Computed values

MACE-MPA-0+D3(BJ) (machine-learned potential) predicts that a neutral silver-on-potassium antisite ($\mathrm{Ag_{K}}$) in CsKAgSb (space group P2$_1$/m) (32-site supercell, all Δμ = 0 relative to the elemental phases) has an E$_f$ of 1.6 eV.
HSE06 gives a neutral sulfur-site vacancy ($\mathrm{V_{S}}$) (site 7 of 7) in Pb$_3$Bi$_2$S$_6$ (space group P-1) (44-site supercell, all Δμ = 0 relative to the elemental phases) (remark: doubtful: it includes the strain energy of another functional's geometry) an E$_f$ of 1.9 eV.
LDA predicts that a neutral nitrogen-site vacancy ($\mathrm{V_{N}}$) (next to 4 Ga) in Ga$_3$BN$_2$P$_2$ (space group P3m1) (32-site supercell, all Δμ = 0 relative to the elemental phases) (remark: doubtful: it includes the strain energy of another functional's geometry) has an E$_f$ of 2.6 eV.
PET-OMat-S (machine-learned potential) gives a neutral rhodium-on-phosphorus antisite ($\mathrm{Rh_{P}}$) in La$_3$Rh$_9$P$_2$ (space group P-3m1) (28-site supercell, all Δμ = 0 relative to the elemental phases) an E$_f$ of 4.5 eV.
r2SCAN predicts that a neutral Sn vacancy in CoPt6Sn (space group P4/mmm) (32-atom cell, from the pure elements) has an E$_f$ of 2.4 eV.
r²SCAN+rVV10 gives a neutral arsenic-site vacancy ($\mathrm{V_{As}}$) in Pd$_3$As (space group P1) (palladium-rich, 32 atoms/cell) (remark: doubtful: it includes the strain energy of another functional's geometry) an E$_f$ of 1.1 eV.
r2SCAN predicts that a neutral Cl vacancy (site 1 of 3) in KMnCl3 (space group P-1) (30-atom cell, from the pure elements) (remark: doubtful: the run may have ended in a false, metastable or unconverged electronic or spin state) has an E$_f$ of 4.3 eV.
HSE06 gives a neutral Y-on-Al antisite in YSc4AlN6 (space group P3m1) (48-atom cell, from the pure elements) (remark: doubtful: it includes the strain energy of another functional's geometry) an E$_f$ of -0.4 eV.
PBEsol predicts that the neutral sulfur self-interstitial ($\mathrm{S_{i}}$) in Tl$_2$Au$_4$S$_3$ (space group Pmmn) (36-site supercell, all Δμ = 0 relative to the elemental phases) has an E$_f$ of 0.8 eV.
r2SCAN gives a neutral antimony-site vacancy ($\mathrm{V_{Sb}}$) (site 2 of 4) in In$_4$GaAsSb$_4$ (space group R3m) (30-site supercell, all Δμ = 0 relative to the elemental phases) an E$_f$ of 2.5 eV.
PBEsol predicts that a neutral tin-on-iodine antisite ($\mathrm{Sn_{I}}$) in Cs$_2$SnCl$_2$I$_2$ (space group I4/mmm) (35-site supercell, all Δμ = 0 relative to the elemental phases) has an E$_f$ of 4.1 eV.
PBEsol gives a neutral indium-site vacancy ($\mathrm{V_{In}}$) (site 2 of 3) in In$_3$Al$_5$PAs$_7$ (space group Pm) (32-site supercell, all Δμ = 0 relative to the elemental phases) (remark: doubtful) an E$_f$ of 3.3 eV.